Calculations on a Cd<sub>Ga</sub> center (site 1 of 2) in orthorhombic BaGa<sub>4</sub>O<sub>7</sub> [Pmn2<sub>1</sub>, #31] (substitution level 1/16) with DFT (r2SCAN) yield a total magnetization of the cell of 1 Bohr magnetons and a maximum atom-resolved spin moment of 0.472 Bohr magnetons.
With MS1, we obtain for a neutral Al vacancy (site 3 of 3) in Ga3Al3P4As2 [Pm] (24-atom cell) (remark: doubtful: the moment doesn't fit the electron count, so bands are partly filled on this k-mesh) a total magnetization of the cell of 1.222 Bohr magnetons and a maximum atom-resolved spin moment of 0.294 Bohr magnetons.
With DFT (LDA), we obtain for a Cd<sub>In</sub> center in rhombohedral indium gallium zinc oxide [R3m, #160] (substitution level 1/4) a total magnetization of the cell of 0.969 Bohr magnetons and a maximum atom-resolved spin moment of 0.088 Bohr magnetons.
Calculations on a Cl<sub>Se</sub> center in cubic NaAg<sub>3</sub>TiSe<sub>4</sub> [P-43m, #215] (substitution level 1/16) with DFT (r2SCAN) yield a total magnetization of the cell of 1 Bohr magnetons and a maximum atom-resolved spin moment of 0.866 Bohr magnetons.
Calculations on a neutral v<sub>Ag</sub> center in tetragonal BeAgVO<sub>4</sub> [I-4, #82] (supercell size: 35 atoms) with DFT-PBEsol yield a total magnetization of the cell of 1 Bohr magnetons and a maximum atom-resolved spin moment of 0.135 Bohr magnetons.
With DFT (r2SCAN), we obtain for a Si<sub>P</sub> center in monoclinic MgSnP<sub>2</sub>O<sub>8</sub> [C2/m, #12] (substitution level 1/6) a total magnetization of the cell of 1 Bohr magnetons and a maximum atom-resolved spin moment of 0.609 Bohr magnetons.
Calculations on a neutral V<sub>Cr</sub> center in hexagonal potassium chromite [P6<sub>3</sub>/mmc, #194] (supercell size: 32 atoms) with TM (remark: not the ground state) yield a total magnetization of the cell of 18 Bohr magnetons and a maximum atom-resolved spin moment of 2.776 Bohr magnetons.
Calculations on a Cr<sub>Cu</sub> center in orthorhombic copper(II) metasilicate [Pmma, #51] (substitution level 1/6) with DFT (r2SCAN) (remark: not the ground state) yield a total magnetization of the cell of 7 Bohr magnetons and a maximum atom-resolved spin moment of 2.505 Bohr magnetons.
With DFT (r2SCAN), we obtain for a N<sub>O</sub> center (site 8 of 8) in monoclinic MgSn<sub>3</sub>Zn<sub>4</sub>O<sub>8</sub> [Pm, #6] (substitution level 1/16) a total magnetization of the cell of 1 Bohr magnetons and a maximum atom-resolved spin moment of 0.121 Bohr magnetons.
Calculations on Bi substituting for Po in La2S2Po [P-3m1] (16.7% Bi) with DFT (r2SCAN) yield a total magnetization of the cell of 1 Bohr magnetons and a maximum atom-resolved spin moment of 0.295 Bohr magnetons.
With r2SCAN+D3(BJ), we obtain for a neutral Rb<sub>Ca</sub> center in tetragonal Rb<sub>2</sub>CaMgBi<sub>2</sub> [P-4m2, #115] (supercell size: 24 atoms) a total magnetization of the cell of 1 Bohr magnetons and a maximum atom-resolved spin moment of 0.143 Bohr magnetons.
With DFT-PBEsol, we obtain for a neutral H<sub>i</sub> center in trigonal KAgRuF<sub>6</sub> [P312, #149] (supercell size: 27 atoms) a total magnetization of the cell of 5 Bohr magnetons and a maximum atom-resolved spin moment of 1.138 Bohr magnetons.
Calculations on a Sb<sub>Se</sub> center (next to 1 Cd and 3 Zn) in rhombohedral Cd<sub>2</sub>Zn<sub>5</sub>S<sub>5</sub>Se<sub>2</sub> [R3m, #160] (12.5% Sb doping) with DFT-PBEsol (remark: doubtful: the moment doesn't fit the electron count, so bands are partly filled on this k-mesh) yield a total magnetization of the cell of 0.556 Bohr magnetons and a maximum atom-resolved spin moment of 0.137 Bohr magnetons.
With PBEsol+D3(BJ), we obtain for a Si<sub>Ga</sub> center (site 3 of 8) in trigonal ordered GaSe<sub>0.625</sub>S<sub>0.375</sub> [P3m1, #156] (4.17% Si doping) (remark: doubtful) a total magnetization of the cell of 0.001 Bohr magnetons and a maximum atom-resolved spin moment of 0.000 Bohr magnetons.
With DFT (r2SCAN), we obtain for a Pd<sub>Fe</sub> center in L21 Co<sub>2</sub>FeSi (substitution level 1/8) (remark: doubtful) a total magnetization of the cell of 41.69 Bohr magnetons.
With r2SCAN+rVV10, we obtain for a Ga<sub>W</sub> center in monoclinic zinc tungsten oxide (substitution level 1/4) a total magnetization of the cell of 3 Bohr magnetons and a maximum atom-resolved spin moment of 0.831 Bohr magnetons.
With rVV10, we obtain for a Ti<sub>In</sub> center (site 2 of 2) in ε-indium(II) selenide [P-6m2, #187] (substitution level 1/16) (remark: doubtful: the moment doesn't fit the electron count, so bands are partly filled on this k-mesh) a total magnetization of the cell of 0.778 Bohr magnetons and a maximum atom-resolved spin moment of 0.561 Bohr magnetons.
With DFT (r2SCAN), we obtain for a neutral vacant Al site (site 4 of 4) in Al₄GaInP₆ [No. 156] (48 atoms per supercell) (remark: doubtful: the moment doesn't fit the electron count, so bands are partly filled on this k-mesh) a total magnetization of the cell of 1.222 Bohr magnetons and a maximum atom-resolved spin moment of 0.374 Bohr magnetons.
With vdW-DF2, we obtain for a neutral V<sub>O</sub> center (3-fold site) in orthorhombic lithium manganese(II) phosphate [Cmcm, #63] (supercell size: 28 atoms) (remark: not the ground state) a total magnetization of the cell of 20 Bohr magnetons and a maximum atom-resolved spin moment of 4.548 Bohr magnetons.
With PBEsol+D3(BJ), we obtain for a neutral V<sub>Al</sub> center (site 4 of 4) in monoclinic GaAl<sub>4</sub>B<sub>3</sub>N<sub>8</sub> [Cm, #8] (supercell size: 32 atoms) (remark: doubtful: the moment doesn't fit the electron count, so bands are partly filled on this k-mesh) a total magnetization of the cell of 1.933 Bohr magnetons and a maximum atom-resolved spin moment of 0.725 Bohr magnetons.
Calculations on a Nb<sub>Mg</sub> center in wurtzite magnesium telluride (substitution level 1/24) with DFT (r2SCAN) yield a total magnetization of the cell of 3 Bohr magnetons and a maximum atom-resolved spin moment of 2.148 Bohr magnetons.
Calculations on a Te<sub>Bi</sub> center (site 1 of 2) in rhombohedral NaScBi<sub>2</sub>O<sub>6</sub> [R3, #146] (25% Te doping) with DFT (r2SCAN) (remark: doubtful) yield a total magnetization of the cell of 1 Bohr magnetons and a maximum atom-resolved spin moment of 0.151 Bohr magnetons.
Calculations on a Sn<sub>Al</sub> center in aluminium arsenide (substitution level 1/16) with r2SCAN+D3(BJ) (remark: doubtful: the moment doesn't fit the electron count, so bands are partly filled on this k-mesh) yield a total magnetization of the cell of 0.704 Bohr magnetons and a maximum atom-resolved spin moment of 0.103 Bohr magnetons.
Calculations on Ti substituting for Y in YAg2Si2 [I4/mmm] (1 in 5) with r2SCAN+rVV10 (remark: doubtful) yield a total magnetization of the cell of 1.123 Bohr magnetons.
With r2SCAN+rVV10, we obtain for Ni substituting for Ga in CuHg2GaSe4 [I-4] (1 in 5) (remark: doubtful: the moment doesn't fit the electron count, so bands are partly filled on this k-mesh) a total magnetization of the cell of 2.699 Bohr magnetons and a maximum atom-resolved spin moment of 1.278 Bohr magnetons.
Calculations on a N<sub>O</sub> center (3-fold site) in trigonal CaH<sub>12</sub>O<sub>6</sub>Cl<sub>2</sub> [P321, #150] (substitution level 1/12) with PBEsol+SOC yield a total magnetization of the cell of 1 Bohr magnetons, a maximum atom-resolved spin moment of 0.613 Bohr magnetons and a maximum absolute local orbital moment of 0.000 Bohr magnetons.
Calculations on a neutral V<sub>I</sub> center (site 2 of 2) in rhombohedral Na<sub>2</sub>LaTlI<sub>6</sub> [R3, #146] (supercell size: 30 atoms) with MS0 yield a total magnetization of the cell of 1 Bohr magnetons and a maximum atom-resolved spin moment of 0.198 Bohr magnetons.
With DFT (r2SCAN), we obtain for a neutral V<sub>Bi</sub> center (4-fold site) in tetragonal KMg<sub>4</sub>Bi<sub>3</sub> [P4/mmm, #123] (supercell size: 32 atoms) a total magnetization of the cell of 1 Bohr magnetons and a maximum atom-resolved spin moment of 0.086 Bohr magnetons.
With r2SCAN+rVV10, we obtain for a Hg<sub>Zn</sub> center in monoclinic Sr<sub>2</sub>MnZnO<sub>2</sub>S<sub>2</sub> [Cm, #8] (substitution level 1/4) a total magnetization of the cell of 0.000 Bohr magnetons and a maximum atom-resolved spin moment of 3.894 Bohr magnetons.
Calculations on an Au<sub>Ni</sub> center (6-fold site) in monoclinic La<sub>2</sub>Ni<sub>2</sub>O<sub>5</sub> [C2/c, #15] (substitution level 1/8) with EV93 yield a total magnetization of the cell of 5.002 Bohr magnetons and a maximum atom-resolved spin moment of 1.504 Bohr magnetons.
With r2SCAN+D3(BJ), we obtain for a neutral V<sub>Y</sub> center (6-fold site) in orthorhombic Y<sub>2</sub>SSe<sub>2</sub> [Cmcm, #63] (supercell size: 30 atoms) (remark: doubtful) a total magnetization of the cell of 0.111 Bohr magnetons and a maximum atom-resolved spin moment of 0.018 Bohr magnetons.
With MS-PBEl, we obtain for a neutral V<sub>Cr</sub> center in monoclinic HCrO<sub>2</sub> [Cc, #9] (supercell size: 32 atoms) (remark: doubtful: the moment doesn't fit the electron count, so bands are partly filled on this k-mesh) a total magnetization of the cell of 1.84 Bohr magnetons and a maximum atom-resolved spin moment of 2.692 Bohr magnetons.